Computed values

A (110)-oriented film of SnPb₃Se₄ (~12 Å thick ({100} of the parent cubic lattice), outermost Sn replaced by Zn) was studied in HISS, where its calculated energy band gap equals 1.19 eV.
Within DFT-LDA, an Au-on-Pd substitution (3-fold site) in Pd₄Sr₂As₃ (I4̄m2) (1-in-20 replacement) is found to have a D(E) averaged from about 0.4 eV below to about 0.4 eV above E_F of 0.422 states/eV per atom.
A two-dimensional crystal of indium(II) sulfide (R3̄m) (1-layer-thick film) was studied in HSE06+BSE, where its lowest direct exciton binding energy equals 0.618 eV.
Nb₂ZrC₃ (Immm) was studied in PET-OMAD-S (machine-learned potential), where its enthalpy of formation equals -0.76 eV per atom.
The (100) surface of Co2PtNi3Al6 (P2/m) (18.3 Å film) was studied in HSE06 hybrid DFT, where its D(E) averaged from about 0.2 eV below to about 0.2 eV above E_F equals 0.264 states/eV per atom, its spin polarization P close to the Fermi level equals 4.18 % and its maximum spin magnetic moment on a single atom equals 1.728 μ_B.
A Mo-on-Nb substitution (site 2 of 2) in V₃Nb₂HfN₆ (P3m1) (1-in-8 replacement) was studied in r2SCAN+rVV10, where its D(E) averaged from about 0.4 eV below to about 0.4 eV above E_F equals 0.341 states/eV per atom.
TaTi2Fe (Ama2) was studied in AM05 (remark: doubtful: it includes the strain energy of another functional's geometry), where its mixing enthalpy with respect to Pm3̄n Ta₃Fe and Pm3̄n Ti₃Fe equals -9.583 meV per atom.
Within OFR2, a Hf-on-La substitution in Al₆Zn₃La₂ (P31m) (1-in-6 replacement) is found to have a D(E) averaged from about 0.4 eV below to about 0.4 eV above E_F of 0.269 states/eV per atom.
Within HSE12, CoI₂O₆ (P2₁) is found to have a net magnetization of 0.33 Bohr magnetons per atom.
Within HSE06 hybrid DFT, a (100) slab of Zn₄ZrHf (Immm) (6.4 Å thick) (remark: doubtful: it includes the strain energy of another functional's geometry) is found to have a surface energy of 1.75 J m-2.
AlZnNO (Pca2₁) was studied in r2SCAN meta-GGA, where its onset of the high-absorption region (α ≥ 10/μm) equals 4.269 eV, its spectral reflectance at 589 nm equals 12.14 %, its n at 589 nm equals 2.070, its Im(ñ) at 589 nm equals 0.000, its n at 193 nm equals 2.331 and its Im(ñ) at 193 nm equals 0.445.
Within DFT (PBEsol), a (001) slab of MnCaF₆ (Fm3̄m) (4.0 Å thick) is found to have a surface energy of 0.35 J m-2.